Simulation summary

CsAg<sub>2</sub>YCl<sub>6</sub> (R-3) | HSE06 (remark: doubtful) | direction-averaged hole mass m<sub>h</sub> (harmonic mean): 3.012 m₀
Ga5P2Sb3 (I-4m2) | TASK | direction-averaged hole mass m<sub>h</sub> (harmonic mean): 0.135 m₀
Na<sub>3</sub>Ag<sub>3</sub>As<sub>2</sub> (R-3m) | MS1 | direction-averaged hole mass m<sub>h</sub> (harmonic mean): 0.243 m₀
ZnHfN<sub>2</sub> (I4<sub>1</sub>/amd) | r2SCAN | direction-averaged hole mass m<sub>h</sub> (harmonic mean): 0.572 m₀ | energy relative to the P3m1 phase: 61.05 meV per atom
MgAs<sub>2</sub>O<sub>6</sub> (P-31m) | PBEsol (remark: doubtful) | direction-averaged hole mass m<sub>h</sub> (harmonic mean): 3.374 m₀
WMo<sub>2</sub>S<sub>4</sub>Te<sub>2</sub> (Cm) | r2SCAN+D3(BJ) | direction-averaged hole mass m<sub>h</sub> (harmonic mean): 0.968 m₀ | polycrystalline shear modulus in the Voigt-Reuss-Hill approximation: 32.57 GPa | VRH Young's modulus: 80.57 GPa | ν<sub>VRH</sub>: 0.237
Mg<sub>2</sub>GeO<sub>4</sub> (magnesium orthogermanate) (I-42m) | AM05 (remark: doubtful) | direction-averaged hole mass m<sub>h</sub> (harmonic mean): 4.427 m₀
BaAl<sub>2</sub>S<sub>2</sub>Se<sub>2</sub> (Cccm) | PBEsol | direction-averaged hole mass m<sub>h</sub> (harmonic mean): 0.673 m₀ | polycrystalline shear modulus in the Voigt-Reuss-Hill approximation: 19.29 GPa | VRH Young's modulus: 48.62 GPa | ν<sub>VRH</sub>: 0.260 | polycrystalline longitudinal elastic wave velocity v<sub>l</sub>: 4.010 km/s
SrAg<sub>2</sub>S<sub>2</sub> (P-3m1) | optB88-vdW | direction-averaged hole mass m<sub>h</sub> (harmonic mean): 0.354 m₀
NaHg<sub>2</sub>AlS<sub>4</sub> (I-42m) | r2SCAN | direction-averaged hole mass m<sub>h</sub> (harmonic mean): 0.652 m₀
AgZnVS<sub>2</sub>O<sub>2</sub> (C2) | PBEsol+U | direction-averaged hole mass m<sub>h</sub> (harmonic mean): 0.736 m₀ | energy of mixing ΔE<sub>mix</sub> (reference states: AgZnVO<sub>4</sub> and AgZnVS<sub>4</sub>, both in space group I-4): -7.852 meV per atom
AlNbO4 (P21212) | LDA | direction-averaged hole mass m<sub>h</sub> (harmonic mean): 1.400 m₀
Na5LiO6 (R32) | AM05 | direction-averaged hole mass m<sub>h</sub> (harmonic mean): 2.913 m₀
Li2Cu2TiS4 (I-42m) | v2-sregTM | direction-averaged hole mass m<sub>h</sub> (harmonic mean): 0.943 m₀
RbAgZnS2 (C2/c) | PBEsol+D3(BJ) | direction-averaged hole mass m<sub>h</sub> (harmonic mean): 0.417 m₀
In<sub>2</sub>Al<sub>4</sub>As<sub>3</sub>PSb<sub>2</sub> (C2) | r2SCAN (remark: doubtful) | direction-averaged hole mass m<sub>h</sub> (harmonic mean): 0.196 m₀